Formula	System	Method	Remark	Result
cyclo[CCCHCHCHCH]* → cyclo[CCCCHCHCH]* + H* on Rh(100)	-	optB88-vdW//rev-vdW-DF2	not checked against measurements	energy of reaction with all species adsorbed separately 1.22 eV
the reaction Ir(C2H4)2(Cp)* + O* → Ir(C2H4)2* + cyclo[CH(O)CHCHCHCH]* on Ir(211)	-	RPBE//rev-vdW-DF2	this method puts whole depositions too far uphill; an adsorbate's ring lies on the surface, and has nearly left its metal	energy of reaction with all species adsorbed separately -0.11 eV
surface reaction SiHI_ads → SiI_ads + H_ads on tetragonal MoSi2(110) terminated by both Mo and Si atoms	-	RPBE//rev-vdW-DF2	not checked against measurements	energy of reaction with all species adsorbed separately -0.13 eV
CH3CH(CH2)CH3* → CH3C(CH2)CH3* + H* step on a η2-CuAl(001) slab with Al/Cu termination, Miller indices referred to axes b < c < a	-	r²SCAN+rVV10//rev-vdW-DF2	not checked against measurements	energy of reaction with all species adsorbed separately 0.41 eV
bond-breaking step CH2NH2* → CH2* + NH2* on the Al/Cu-terminated (101) slab of θ-CuAl2	-	RPBE//rev-vdW-DF2	not checked against measurements	energy of reaction with all species adsorbed separately -0.42 eV
reaction between adsorbed Al(CH3CH(CH2)CH3)2 and adsorbed NiCl2 yielding Al(CH3CH(CH2)CH3)2Cl and NiCl adsorbates on aluminum-terminated NiAl(100)	-	optB88-vdW//rev-vdW-DF2	this method puts whole depositions too far uphill	energy of reaction with all species adsorbed separately -0.03 eV
Nb(110) with 7.3 F per nm² on its terrace	etch step *NbOF + *F → NbOF2(g) (the Nb is an adatom, and takes F from the terrace), 1.23 nm² cell	rev-vdW-DF2//r²SCAN+rVV10	not checked against measurements; its electronic state is in doubt	ΔE_rxn before desorption of the products 0.24 eV
bare AlN(10-10)	etch step (*F)(*NH)AlF2 → the surface without it + AlF3(g) (AlF3 leaving; once the site has reacted with 3 HF), 0.93 nm² cell	r²SCAN+rVV10	not checked against measurements; it's only for a move to another site; the initial surface has a lower form	ΔE_r with products still adsorbed -1.18 eV
GeSe2 glass	reaction Se-Se + CH3OH → Se-OCH3 + H-Se of one molecule with one Se-Se bond, at one 2.31 Å bond picked for a low product, with the attacked Se bonded to 1 Se and 1 Ge, and the leaving Se to 1 Se and 1 Ge at an angle of 108° to the bond	rev-vdW-DF2 on r²SCAN+rVV10 geometries	the same calculation in r2SCAN+rVV10 missed its lab check on reaction energies; a learned potential made the glass	energy change on reaction, starting from the free gas and the gas-free glass (negative when favoured) 0.68 eV
bond scission of adsorbed SiH(CH3)3 that gives Si(CH3)3* and H* on nickel (111)	-	optB88-vdW//rev-vdW-DF2	not checked against measurements	energy of reaction with all species adsorbed separately -0.92 eV
mono-F-terminated Si(100)-(2×1) (one F bonded to each dimer atom)	etch step F(g) → F (on its neighbour Si), with the surface's Si-Si parted (the first reaction of F• near the C-Si back bond of (*Si)2CF2; once the site has reacted with 1 F2; C in place of the reacting Si atom), 1.18 nm² surface cell	RPBE//r²SCAN+rVV10	not checked against measurements; the path was followed in a higher electronic state	reaction energy from the separated reactants to the product -2.94 eV
the reaction CH3CH2C* → CH3CHC* + H* on Si-terminated Mo5Si3(110)	-	rev-vdW-DF2	not checked against measurements	energy of reaction with all species adsorbed separately -0.04 eV
OH-covered a-Ta2O5 with 4.7 OH nm⁻²	reaction O-Hf(NMe2)3* + H2O → O-Hf(NMe2)2(OH)* + HNMe2 (co-reactant's ligand exchange; following O-H* + Hf(NMe2)4 → O-Hf(NMe2)3* + HNMe2; the grafted Hf is bonded to one O and one OH of the surface), 1.27 nm² surface cell	ωB97M-V//r²SCAN+rVV10	not checked against measurements; one patch of a glass that a learned potential made; other bonds change too; the starting surface has a lower form	reaction energy after desorption of the gaseous product, relative to the separated reactants -1.29 eV; product-complex energy relative to the separated reactants (products adsorbed, not yet desorbed) -1.81 eV; desorption energy of the volatile product 0.52 eV
Ru(10-10) with a terrace Cl coverage of 1.1 nm⁻²	etch step *RuCl + *Cl → RuCl2(g) (the Ru is an adatom, and takes Cl from the terrace), 0.92 nm² surface cell	RPBE//r²SCAN+rVV10	not checked against measurements; its electronic state is in doubt; r2SCAN+rVV10's magnetism here may be an artefact	ΔE_rxn before desorption of the products 0.36 eV; ΔE_reaction (product adsorbed, most stable form found) 0.06 eV
reaction AlH(N(CH3)2)2* → Al(N(CH3)2)2* + H* on Al/Ru-terminated RuAl(110)	-	optB88-vdW//rev-vdW-DF2	this method puts whole depositions too far uphill	energy of reaction with all species adsorbed separately 0.25 eV
otherwise clean GaN(10-10) having one silicon atom in the nearest like top site not bonded to the site	reaction CH3* + H* → CH4(g) (recombinative desorption) at two bonded surface atoms (Ga-CH3 and N-H), 1.32 nm² surface cell	ωB97M-V//r²SCAN+rVV10	not checked against measurements	energy change of reaction, final state = separated products 1.75 eV; energy of reaction to the adsorbed products (desorption not included) 1.46 eV; desorption energy of the volatile product 0.30 eV